According to PBEsol ΔSCF on r2SCAN+rVV10 geometries, a C atom (in a molecule with no bond to the surface; bonded to H and 2 C; one of 5 alike) of intact adsorbed PhSH on a-SiO₂ with CH₃ bonded to surface Si at 4.1 groups/nm² (surface coverage 0.69 nm⁻²) (remark: not checked against measurements; one small patch, and a learned potential made the glass) has a core-level C 1s binding-energy shift (relative to C bonded to H and 2 C in gaseous PhSH, 1.39 and 1.40 Å from its heavy neighbours) of -1.18 eV.